[rev-vdW-DF2] SiF2/NiAl(110), clean surface, molecular adsorption, coverage 1.08 nm⁻²: shortest adsorbate–surface Si–Ni distance = 2.25 angstrom
[LAK on r2SCAN geometries] amorphous In-Zn oxide (In:Zn = 1:1), In atom (bonded to 6 O at 2.13 to 2.28 Å), defect-free, quenched sample 4 (remark: such values missed their lab check, which had only other elements; a learned potential made the glass; the sign means little, as η is near 1): ¹¹⁵In nuclear quadrupole coupling constant (C_Q) = -89 MHz
[ωB97M-V//ωB97X-D3(BJ)] gas-phase electron-impact dissociative ionization WO2I + e⁻ → O⁺ + WOI + 2e⁻ (remark: not checked against measurements): thermochemical threshold at 0 K = 20.75 eV
[GGA-PBEsol] aluminum, fluorine hopping between interstitial positions, path: the lowest for long-range travel (remark: this method missed its lab check): migration barrier at a hydrostatic volumetric strain of -1.5% = 0.514 eV, migration barrier at a hydrostatic volumetric strain of +1.5% = 0.458 eV, Em at -2% biaxial (111) in-plane strain, most favourable orientation = 0.473 eV, Em at +2% biaxial (111) in-plane strain, most favourable orientation = 0.434 eV, migration energy at -1% strain under uniaxial stress along [100], most favorable orientation = 0.488 eV, migration energy at +1% strain under uniaxial stress along [100], most favorable orientation = 0.473 eV